Cu2O in Pn-3m, N on O's site, net spin 2 μB at charge +1 and 1 μB at charge 0 by DD-r2SCAN + one-dimensional multiphonon theory with HSE06 coupling (remark: the carrier changes its orbital on the way; from an extrapolated curve; such values missed their lab check badly, and real capture can be far faster) -> hole trapping cross-section at 300 K, direct multiphonon mechanism, trap charge 0 before capture 3.5e-15 cm²
aluminum nitride, (Li_Al + V_N) complex, charge -2, spin 1/2, about Cs symmetry, nucleus: Al with 4 N at 1.86 to 1.91 Å, 5.86 Å from the atom with the most spin, mean of 2 alike by r2SCAN on HSE06 geometries (remark: the isotropic part lacks core polarization) -> isotropic hyperfine parameter a for ²⁷Al 16.2 MHz, ²⁷Al dipolar hyperfine coupling b (A∥ = a_iso + 2b) 1.42 MHz
3C-silicon carbide in #216, Cr_C, net charge +2, 2 unpaired e⁻, Cr relaxes off-site to a V-Cr_i-like complex, 1E20 defects/cc, no scattering by free electrons or holes by r2SCAN + T-matrix and Boltzmann transport (remark: this method missed its lab check on dopants that give free carriers; leaves out scattering by the defect's spin or reorientation; rough, as a distortion around the defect is nearly unstable; the force constants are rough) -> average mass-only phonon-defect scattering rate at 2 THz 0.15 ns⁻¹, average mass-only phonon-defect scattering rate at 3 THz 0.88 ns⁻¹, average mass-only phonon-defect scattering rate at 4 THz 3.6 ns⁻¹, average mass-only phonon-defect scattering rate at 6 THz 44 ns⁻¹, average mass-only phonon-defect scattering rate at 8 THz 110 ns⁻¹, average mass-only phonon-defect scattering rate at 12 THz 42 ns⁻¹
amorphous In-Ga-Zn oxide (In:Ga:Zn = 3:2:1), O atom (neighbours Ga at 1.85 Å (which has 5 O), In at 2.09 Å (5 O), In at 2.12 Å (4 O); 2.53 Å from the defect) at an O vacancy holding one H (charge +1; as H on metal; the missing O was bonded to 2 In, 1 Ga and 1 Zn; nearest metals In at 2.0 Å, In at 2.1 Å, Ga at 2.7 Å, Zn at 2.9 Å and Zn at 3.0 Å) by LAK on r2SCAN geometries (remark: such values missed their lab check; a learned potential made the glass) -> nuclear quadrupole coupling constant C_Q of ¹⁷O 4.71 MHz, quadrupolar asymmetry parameter ηQ 0.05
amorphous In-Ga-Zn oxide (In:Ga:Zn = 1:1:4), Ga atom (bonded to 5 O; to 4 O without the defect; 2.71 Å from the defect) at interstitial H (charge -1; as a hydroxyl; nearest metals Zn at 2.4 Å, Ga at 2.6 Å, Zn at 2.6 Å, Ga at 2.7 Å and Zn at 2.8 Å) by r²SCAN (remark: not checked against measurements; a learned potential made the glass; the structure isn't a minimum in HSE06; it may ionize in a larger cell; metals trap two of the electrons, and in HSE06 such forms are almost never as stable as charge +1; includes a lasting rearrangement of the glass; without the cell's charged background, about 0.2 eV higher per unit of positive charge; with the core hole its sign may differ) -> Ga 1s BE shift (initial state only) vs. mean Ga BE of the defect-free film 0.17 eV, initial-state gallium 1s core-electron binding energy minus that of the same atom without the defect 0.13 eV
gas-phase PH3⁺ formation via e⁻ + Cr(CO)4(PH3) → Cr(CO)4 + PH3⁺ + 2e⁻ by ωB97M-V//ωB97X-D3(BJ) (remark: not checked against measurements) -> 0 K thermochemical limit for the reaction 11.12 eV
α-quartz SiO2(0001) with 9.7 F per nm², after adsorbing 0.7 HF per nm², 1.44 nm² cell by r2SCAN+rVV10 (remark: a rebuilt layer, which a real surface needn't reach; from a provisional projection) -> mean F-Si ICOHP for added F bonded to 1 Si -9.14 eV, average F–Si ICOBI of added F atoms coordinated to 1 Si 0.67
bare, unpassivated (001) surface of the monoclinic polymorph of ZrO2, surface Zr atom (bonded to 6 O, and to Cl of the adsorbate; 1.1 Å below the adsorbate-free surface's top heavy atom) beside reacted SiMe3Cl (split into C3H9Si (on O) and Cl (on Zr)), surface coverage 0.93 nm⁻² by r2SCAN ΔSCF on r2SCAN+rVV10 geometries (remark: its lab check passed, but had no case like this; the surface is metastable, as it has a lower form; other products may be lower; less sure for a transition metal in a compound) -> XPS chemical shift of Zr 3d5/2 from the substrate component -0.13 eV, ΔBE_initial(Zr 3d5/2) vs. substrate peak -0.19 eV, core-hole screening contribution to the Zr 3d5/2 BE shift relative to the substrate signal 0.06 eV
the reaction Si3H8* → SiH3SiH2* + SiH3* on Ni/Si-terminated NiSi(111) precovered with 1.3 iPr-amd per nm², 1.54 nm² cell, iPr-amd: N,N'-diisopropylacetamidinate by rev-vdW-DF2 (remark: this method missed its lab check on clean surfaces' barriers; the layer rearranges into a higher form than its reference, and a lower one may exist; the clean surface's cell may differ in width) -> difference in gas-referenced transition-state energy between the covered and clean surfaces (covered − clean) 0.07 eV
a-In–Ga–Zn–O with cation ratio In:Ga:Zn = 2:1:3, O atom (of a hydroxyl; neighbours Zn at 1.89 Å (which has 4 O), Zn at 2.04 Å (5 O), In at 2.30 Å (6 O); H at 0.970 Å; 0.97 Å from the defect) at interstitial H (charge +1; as a hydroxyl; nearest metals Zn at 2.3 Å, Zn at 2.4 Å, Ga at 2.5 Å, In at 2.9 Å and In at 2.9 Å) by LAK with a full core hole on r2SCAN geometries (remark: such values missed their lab check; a learned potential made the glass) -> shift in the O K-edge absorption threshold with respect to the same atom without the defect 1.81 eV, O K-edge XANES centroid shift (same atom, with defect minus without) 1.03 eV
amorphous In-Ga-Zn oxide (In:Ga:Zn = 5:1:6), O atom (bonded to 1 In and 3 Zn; 3.16 Å from the defect) at an O vacancy holding two H (charge 0; as one H on metal and a hydroxyl; the missing O was bonded to 2 In and 1 Ga; nearest metals Ga at 1.9 Å, In at 2.3 Å, In at 2.5 Å, Zn at 3.2 Å and Zn at 3.8 Å) by HSE06 on r2SCAN geometries (remark: such values missed their lab check; a learned potential made the glass; it may ionize in a larger cell) -> nuclear quadrupole coupling constant C_Q of ¹⁷O -3.11 MHz
a-In–Ga–Zn–O with cation ratio In:Ga:Zn = 1:4:1, Ga atom (with a share of the trapped electrons; neighbours O at 1.91, 1.98 and 2.02 Å; nearest metal Ga at 2.65 Å; 1.55 Å from the defect) at an O vacancy holding one H (charge -1; as H on metal; the missing O was bonded to 2 Ga and 1 Zn; nearest metals Ga at 1.5 Å, Ga at 1.5 Å, Zn at 2.1 Å, Zn at 3.5 Å and Zn at 3.6 Å) by LAK ΔSCF on r2SCAN geometries (remark: not checked against measurements; a learned potential made the glass; metals trap two of the electrons, and in HSE06 such forms are almost never as stable as charge +1; without the cell's charged background, about 0.2 eV higher per unit of positive charge) -> EB(Ga 2p) − ⟨EB(Ga 2p, defect-free film)⟩ -0.52 eV
C in Fd-3m, Si on C's site next to a vacancy of C, charge 0, spin 1, about D3d symmetry, nucleus: Si with 6 C at 1.98 to 1.99 Å, part of the defect, 1.98 Å from the atom with the most spin by DD-PBE0 on HSE06 geometries (remark: the isotropic part lacks core polarization) -> isotropic hyperfine interaction with the ²⁹Si nucleus 79.6 MHz, anisotropic ²⁹Si hyperfine constant b (A∥ = a + 2b) -1.46 MHz
initially bare NbN(100) in which 7.7 N per nm² have been substituted by O, removal of one surface atom as NO(g), 0.78 nm^2 surface supercell by r2SCAN+rVV10 (remark: not checked against measurements; a rebuilt layer, which a real surface needn't reach; an upper bound) -> lowest removal energy found among the sites, with any ligands supplied by the surface 9.37 eV
a-In–Ga–Zn–O with cation ratio In:Ga:Zn = 2:3:1, O atom (bonded to 2 In and 2 Ga; 2.63 Å from the defect) at an O vacancy holding one H (charge -1; as H on metal; the missing O was bonded to 2 In and 2 Ga; nearest metals Ga at 1.8 Å, In at 2.4 Å, Ga at 2.5 Å, In at 3.1 Å and In at 3.3 Å) by LAK on r2SCAN geometries (remark: such values missed their lab check; a learned potential made the glass; it may ionize in a larger cell; metals trap two of the electrons, and in HSE06 such forms are almost never as stable as charge +1) -> nuclear quadrupole coupling constant C_Q of ¹⁷O -2.57 MHz
bare Ta(110), ordered monolayer of the phosphonic acid C12H24F3O3P (R-PO(OH)2 → RPO3H* + ½ H2, R = 12,12,12-trifluorododecyl), 3.72 molecules per nm², 2 per cell by r2SCAN+rVV10 on rev-vdW-DF2 geometries (remark: not checked against measurements) -> reaction energy per molecule relative to the uncoated surface and gas-phase molecules (negative = favorable) -4.33 eV, φ (uncoated substrate) 5.00 eV
a-In–Ga–Zn–O with cation ratio In:Ga:Zn = 3:1:1, O atom (bonded to 2 In, 1 Ga and 1 Zn; 3.38 Å from the defect) at an O vacancy with one H 2.1 Å away (charge -1; as H on metal; the missing O was bonded to 1 In and 3 Zn; the metals nearest to the vacant site are Zn at 1.6 Å, Zn at 1.9 Å, In at 2.0 Å, Zn at 2.7 Å and Zn at 3.3 Å) by HSE06 on r2SCAN geometries (remark: such values missed their lab check; a learned potential made the glass; it may ionize in a larger cell; metals trap two of the electrons, and in HSE06 such forms are almost never as stable as charge +1) -> nuclear quadrupole coupling constant C_Q of ¹⁷O -2.41 MHz
a 3-atom Mn cluster on bare InP(110), unreacted with the surface by rev-vdW-DF2 (remark: the same calculation in r2SCAN+rVV10 missed its lab check; an atom lies within the surface; rests on an intact structure that is metastable against reacting with the surface; the flat form isn't level) -> energy of the heaped or upright form relative to the flat-lying form 0.15 eV
cyclo[CCH(O)CH2CH2CCHCHCH2]* → cyclo[CCH(O)CH2CH2CCHCHCH]* + H* on Rh(100) by RPBE//rev-vdW-DF2 (remark: not checked against measurements) -> reaction energy for separately adsorbed reactants and products -0.23 eV
CoAl in Pm-3m, under a constant hydrostatic pressure of 8 GPa by RPBE -> a 2.832 Å; vs observed: CoAl (β, Pm-3m) at ambient pressure: a = 2.854 Å
polar orthorhombic Pca2₁ HfO2 with an O vacancy at the 180° domain wall on (010), with the tetragonal pattern kept and the polar layers in register, at -2% biaxial strain across the polar axis, charge +2, defect at (0.25, 0.75, 0.25) of the non-polar parent's cell, 3-fold O site, one defect per 52 Å² of wall by PBEsol on r2SCAN+rVV10 geometries (remark: not checked against measurements; the two domains differ here, though by symmetry they shouldn't; the periodic cell distorts the wall's potential step; uncorrected for its images' field, which can attract the wall) -> abs(ΔE) between the two domains 0.053 eV
slab of Pca2_1 Hf0.5Zr0.5O2(111) in contact on both sides with the (111) surface of short-circuited rhodium electrodes, 6 cation planes thick, ordered alloy, fcc Rh strained to fit the film, abrupt single-domain model, polarization counted from cubic fluorite, with 1/2 O removed for each outermost cation at its top interface, polarized away from the top interface by r2SCAN+rVV10 (remark: not checked against measurements) -> zero-field OOP polarization of the mid-film geometry (ref. cubic fluorite) 35.5 μC/cm2, D (mid-film) 36.7 μC/cm2, out-of-plane strain at the film center relative to bulk with the same in-plane lattice parameters -0.1 %, average out-of-plane polar off-centering of cations relative to anions in the bulk 0.17 Å
initially bare Si0.5Ge0.5(100), with buckled dimers (p(2×2)), after adsorbing 6.5 H per nm², removal of one surface atom as GeH4(g), 1.23 nm² cell by rev-vdW-DF2//r2SCAN+rVV10 (remark: not checked against measurements; an upper bound; one random arrangement of the alloy) -> lowest removal energy found among the sites, with any ligands supplied by the surface 4.47 eV
TaP in I41md, free-standing 1.14 nm thick (001) film, 8 atomic layers, unlike faces with the top one Ta-terminated, with 9 Cl atoms/nm² adsorbed in an ordered layer on the top face, 300 K, current along the more conductive in-plane <100> axis by PBEsol on rescaled r2SCAN geometries (remark: not checked against measurements) -> width-normalised Sharvin conductance GSh/W 6.95 G₀/nm, specific ballistic conductance Gb/A 0.475 ×10¹⁵ S/m², ratio of ballistic conductance per cross-sectional area to that of the bulk 9.32, ratio of electrical conductivity to that of the bulk for a common constant relaxation time 7.21